Calculated properties

crystal, symmetry, system, method, remark, result
(110)-oriented Fe₄Al₃Si surface, P4/mmm, 7.9 Å thick film, PET-OMat-S (machine-learned potential), -, E_surf 1.9 J/m2
TaWS₃Se, Pm, "2D sheet, 1L", rev-vdW-DF2, doubtful, work function Φ 5.7 eV
Ba₄Ag₃Cu, Pmm2, "neutral Ag on the Cu site (Ag(Cu)), 32 atoms per supercell", vdW-DF2, -, electronic density of states near the Fermi level (within about 0.4 eV) 0.779 states/eV per atom
Al₃InBr₁₂, C2, -, rev-vdW-DF2, -, mean atomic volume 28 Å³/atom
CoNi₇, P6̄m2, "Cu substituting for Ni (Cu(Ni)) (site 1 of 3), sublattice concentration 1/21", LDA, doubtful: it includes the strain energy of another functional's geometry, energy of substitution 0.1 eV
Sc₄Ni₅Zn, P4/mmm, -, HSE06, -, electronic density of states near the Fermi level (within about 0.2 eV) 0.430 states/eV per atom
Hf3PTe3, P21/m, "(010) surface, 9.6 Å film", r2SCAN+SOC, -, work function Φ 4.2 eV
(100)-oriented YCuBi₂ surface, P4/nmm, 4.5 Å thick film, PBEsol, doubtful, electronic density of states near the Fermi level (within about 0.2 eV) 0.228 states/eV per atom
Pb₃Mg₂Sn₃S₈, Cm, -, PET-MAD-S 1.6 (machine-learned potential), doubtful: it relaxed to a cell whose proportions differ from the given one's by over 8%, mean atomic volume 24 Å³/atom
(001)-oriented NiTi₂O₅ surface, Cmcm, 9.8 Å thick film, r2SCAN, -, ionisation energy 5.1 eV
(101)-oriented ZrV₂Ga₄ surface, I4/mmm, 4.0 Å thick film, PBEsol, -, work function Φ 4.6 eV
Sc₃RuPt₂, -, "(101̄0)-oriented film, approx. thickness: 12 Å, orientation: {211} (parent cubic basis), substitution: Cu for outermost Pt", r2SCAN-L, doubtful, electronic density of states near the Fermi level (within about 0.2 eV) 0.538 states/eV per atom
Cd₃HgS₃Se, Cm, "Au substituting for Hg (Au(Hg)), sublattice concentration 1/4", HSE06, "doubtful: a missing or small moment may come from starting with too little spin, or none", theoretical width of the largest electronic gap close to EF 1.087 eV; net spin magnetic moment per cell 0.000 μ_B; largest local spin magnetic moment μ_spin 0.000 μ_B
KLiS, P6₃/mmc, "Bi substituting for S (Bi(S)), sublattice concentration 1/8", WC, "doubtful: the moment doesn't fit the electron count, so bands are partly filled on this k-mesh", net spin magnetic moment per cell 0.778 μ_B; largest local spin magnetic moment μ_spin 0.183 μ_B
InGaZnO₄, R3m, "neutral S interstitial (Sᵢ), 28-atom supercell, elemental reference states", vdW-DF-C09, doubtful: it includes the strain energy of another functional's geometry, ΔEf 3.9 eV
SnSb₃Te₆, Cm, "2D sheet, 1L", rVV10, -, work function Φ 5.1 eV
(100)-oriented Sc₄TiO₄Se₄ surface, C2/m, 19.7 Å thick film, vdW-DF-C09, doubtful, work function Φ 4.0 eV
Al₄NPAs₂, Pmm2, "C substituting for N (C(N)), sublattice concentration 1/4", r2SCAN, -, energy of substitution 2.6 eV
LaFeAl₄, Pmma, "Pb substituting for Al (Pb(Al)) (next to 6 Al, 2 Fe and 4 La), sublattice concentration 1/16", r2SCAN, -, electronic density of states near the Fermi level (within about 0.4 eV) 0.472 states/eV per atom
(110)-oriented Zr₃GeO surface, Cmcm, 13.4 Å thick film, HSE06, doubtful: it includes the strain energy of another functional's geometry, E_surf 1.9 J/m2
(100)-oriented In₈Se surface, I4/mmm, 11.3 Å thick film, HSE06, doubtful: it includes the strain energy of another functional's geometry, E_surf 0.3 J/m2
Y4GaTeSe2, P2/m, "neutral Se vacancy (site 2 of 2), 32-atom cell", HSE03, -, electronic density of states near the Fermi level (within about 0.4 eV) 0.374 states/eV per atom
MoRuAl4, Cmmm, "(100) surface, 4.5 Å film", r2SCAN, -, work function Φ 4.5 eV
Co₂NiB, I4̄, -, r2SCAN, -, E_f -0.1 eV per atom
KLuW₂O₈, C2/c, "neutral vacant O site (Va(O)) (site 4 of 4), 24-atom supercell, elemental reference states", HSE06, doubtful: it includes the strain energy of another functional's geometry, ΔEf 5.5 eV
SrNiCuGa, R3m, "Zn substituting for Cu (Zn(Cu)), sublattice concentration 1/8", HSE06, doubtful, energy of substitution -0.2 eV
Mo₂AlC, R3m, "Ta substituting for Mo (Ta(Mo)) (site 2 of 2), sublattice concentration 1/14", r2SCAN, -, energy of substitution -0.7 eV
(100)-oriented AmOCl surface, P4/nmm, 3.9 Å thick film, HSE06, doubtful, theoretical bandgap energy 2.5 eV
InGaAlSb₃, P2, "Si substituting for In (Si(In)), sublattice concentration 1/4", HSE06, -, theoretical width of the largest electronic gap close to EF 0.467 eV; theoretical gap between the highest occupied and lowest unoccupied levels 0.000 eV
(101̄1)-oriented MgCu₂Se₂ surface, R3̄m, 10.0 Å thick film, LDA (VWN), doubtful: it includes the strain energy of another functional's geometry, E_surf 0.6 J/m2
Ca₅LaN₄, C2/m, -, OFR2, doubtful: it includes the strain energy of another functional's geometry, E_f -1.0 eV per atom
TaV₂Ni, Ama2, -, PBEsol, -, electronic density of states near the Fermi level (within about 0.4 eV) 1.262 states/eV per atom; Γ-point frequency of the computational cell's topmost phonon branch 354.8 cm^-1; mixing energy relative to Ta₃Ni and V₃Ni in the Pm3̄n structure 30.99 meV per atom